According to r2SCAN+rVV10, one Kr atom on free-standing graphene with a six-atom hole (one ring) whose 6 rim atoms are replaced by O (at the transition state for passing through) (remark: within the noise) has a wavenumber of the imaginary mode along the path with the sheet atoms held in place of 52 cm-1.
At the r2SCAN+rVV10 level, one CO molecule on free-standing graphene with a six-atom hole (one ring) whose 6 rim atoms are replaced by O (at the transition state for passing through) (remark: within the noise) shows a wavenumber of the imaginary mode along the path with the sheet atoms held in place of 77 cm-1.
According to r2SCAN+rVV10, one Ne atom on free-standing monolayer h-BN with a four-atom hole (one N and its three neighbours) whose 6 rim atoms are replaced by O (at the top of the permeation barrier) (remark: within the noise) has a wavenumber of the imaginary mode along the path with the sheet atoms held in place of 95 cm-1.
According to r2SCAN+rVV10, the Ar-graphene system (single atom, defect-free sheet, no substrate) (at the top of the permeation barrier) (remark: bonds of the sheet break open; within the noise) has a wavenumber of the imaginary mode along the path with the sheet atoms held in place of 89 cm-1.